DFT results

| formula | space group | system | theory | result | expt. |
|---|---|---|---|---|---|
| Ba₂P₂S₆ | No. 14 | - | DFT-r2SCAN | crystal density 3.32 g cm⁻³; energy above the convex hull of competing phases -67 meV atom⁻¹; cohesive energy Ec 4.25 eV per atom | - |
| FeErC₂ | No. 38 | - | DFT-r2SCAN | crystal density 8.59 g cm⁻³; energy above the convex hull of competing phases 28 meV atom⁻¹; density of states at the Fermi level 0.40 per eV per atom | - |
| Ba2TiVO6 | Fm-3m | - | DFT-r2SCAN | crystal density 6.26 g cm⁻³; energy above the convex hull of competing phases 55 meV atom⁻¹; cohesive energy Ec 6.21 eV per atom; density of states at the Fermi level 0.27 per eV per atom | - |
| Rb2PtSe2 | Immm | - | r²SCAN+rVV10 | crystal density 6.06 g cm⁻³; energy above the convex hull of competing phases -94 meV atom⁻¹; cohesive energy Ec 3.69 eV per atom | - |
| Ag₃Mg₃EuBa₂ | No. 38 | - | DFT-PBE | crystal density 5.08 g cm⁻³; energy above the convex hull of competing phases 1 meV atom⁻¹; cohesive energy Ec 2.22 eV per atom; density of states at the Fermi level 0.88 per eV per atom | - |
| Pb₂FeY₃La₃ | No. 189 | - | DFT-PBEsol | crystal density 7.28 g cm⁻³; density of states at the Fermi level 0.83 per eV per atom | - |
| Au₂CaGe₂ | No. 139 | - | DFT-r2SCAN | crystal density 9.41 g cm⁻³; energy above the convex hull of competing phases 39 meV atom⁻¹; cohesive energy Ec 3.79 eV per atom; density of states at the Fermi level 0.28 per eV per atom | density 9.58 g/cm³ (ThCr2Si2 type, X-ray density, X-ray diffraction) |
| Hf₃TeSe₂S₃ | No. 9 | - | r²SCAN+rVV10 | crystal density 6.59 g cm⁻³; cohesive energy Ec 5.70 eV per atom | - |
| ZrTc2Si | Cmcm | - | DFT-r2SCAN | crystal density 8.38 g cm⁻³; energy above the convex hull of competing phases 84 meV atom⁻¹; cohesive energy Ec 6.35 eV per atom; density of states at the Fermi level 0.43 per eV per atom | - |
| stannite SnMnCu₂S₄ | No. 121 | - | DFT-r2SCAN | crystal density 4.38 g cm⁻³; energy above the convex hull of competing phases 6 meV atom⁻¹; cohesive energy Ec 3.86 eV per atom | density 4.32 g/cm³ (tetragonal, X-ray density) |
| CsNbB2O6 | Pmn21 | - | DFT-PBE | crystal density 3.71 g cm⁻³; energy above the convex hull of competing phases -18 meV atom⁻¹; cohesive energy Ec 6.42 eV per atom | - |
| V₂FeS₆ | No. 162 | non-spin-polarized | DFT-r2SCAN | crystal density 3.66 g cm⁻³; cohesive energy Ec 4.25 eV per atom; density of states at the Fermi level 0.588 per eV per atom | - |
| MnMoS4 | I-4 | - | DFT-PBE | crystal density 2.90 g cm⁻³; energy above the convex hull of competing phases 330 meV atom⁻¹; cohesive energy Ec 4.15 eV per atom | - |
| scheelite-type ZnCaF₄ | - | - | DFT-PBE | crystal density 3.76 g cm⁻³; energy above the convex hull of competing phases 2 meV atom⁻¹; cohesive energy Ec 4.38 eV per atom | - |
| ZrPaN₂ | No. 62 | - | DFT-r2SCAN | crystal density 10.52 g cm⁻³; energy above the convex hull of competing phases 64 meV atom⁻¹; cohesive energy Ec 7.21 eV per atom; density of states at the Fermi level 0.47 per eV per atom | - |
| Re₂WO₆ | No. 60 | - | DFT-r2SCAN | crystal density 11.40 g cm⁻³; energy above the convex hull of competing phases 50 meV atom⁻¹; cohesive energy Ec 6.26 eV per atom; density of states at the Fermi level 0.10 per eV per atom | - |